| compound | space group | theory | result |
|---|---|---|---|
| TiSb3(PO4)6 | R3 | r²SCAN+U | largest local spin moment inside an integration sphere 0.19 Bohr magnetons |
| NiRh2Al4 | R-3m, rhombohedral | r2SCAN | V/N 14 Å³/atom |